PET-OMat-S (machine-learned potential) run on CaPd₃ZnAl (#10), with the lattice vectors of CaNi₃ZnAl (remark: without LO-TO splitting) finished: highest Γ-point phonon frequency = 416 cm^-1
HSE06 run on Sc3AgGa2 (P4/mmm) finished: D(E) averaged from about 0.2 eV below to about 0.2 eV above EF = 0.442 states/eV per atom
RPA@r2SCAN run on MgZn₂O₃ (#44) finished: formation energy from the elements = -2.13 eV per atom
HSE06 run on Y₂Ni₂Te (#187) finished: compression modulus = 79 GPa
HSE06+D3(BJ) run on YInSb2S8 (C2/m) finished: electron band mass = 0.49 mₑ
PBEsol run on FrAgS (#63) finished: volume = 34.3 Å3/atom
PET-OMAD-S (machine-learned potential) run on AgLu₂AsSe₂ (#119) (remark: without LO-TO splitting) finished: highest Γ-point phonon frequency = 193 cm^-1
r2SCAN+D3(BJ) run on SrGa2Te4 (I422) (remark: doubtful) finished: average electronic part of the relative permittivity = 8.347, long-wavelength index of refraction (isotropic average) = 2.889